Sr$_{2}$HfPtO$_{6}$ (Fm-3m) was studied in WC, where its formation energy equals -2.54 eV/atom.
Within r2SCAN meta-GGA, K$_{2}$TaBiSe$_{6}$ (R3) (remark: doubtful: the cells may differ in a second way, such as a distortion that only some of them made, so their differences needn't come from the stated change) is found to have a volume of 29.8 Å³/atom.
Within r2SCAN meta-GGA, CsH₂O₈P₂Sc (P2₁/c) (+4.5% [100] uniaxial strain) is found to have an energy relative to the unstrained cell of 7.304 meV/atom and a uniaxial stress, positive in tension of 4.143 GPa.
ZrRuSi (P-62m) was studied in WC, where its density of states within about 0.2 eV of the Fermi level equals 0.469 states/eV per atom.
Co4CP (Fddd) was studied in DFT (PBEsol), where its density equals 7.801 g/cm³, its mean distance to the nearest neighbour equals 1.946 Å, its lattice constant a equals 6.543 Å, its lattice constant b equals 7.368 Å, its lattice constant c equals 9.846 Å and its mean distance from the P site to its 6 nearest neighbours equals 2.182 Å.
Within rSCAN, Rh$_{5}$Ge (C2/m) (under biaxial strain of +3% in the (001) plane) is found to have a density of states within about 0.2 eV of the Fermi level of 1.210 states/eV per atom.
Within r2SCAN meta-GGA, Nb$_{4}$GaC$_{2}$P (P-6m2) (P = 1.5 GPa) is found to have a volume of 14.0 Å³/atom.
Within HSE06+D3, C$_{10}$H$_{10}$Cl$_{2}$CdN$_{6}$O$_{2}$ (P-1) (+2.4% biaxial (001) strain at constant perpendicular cell length) is found to have a mean distance to the nearest neighbour of 1.280 Å, a shortest distance from H to its first shell of neighbours of 1.008 Å and a longest distance from H to its first shell of neighbours of 1.084 Å.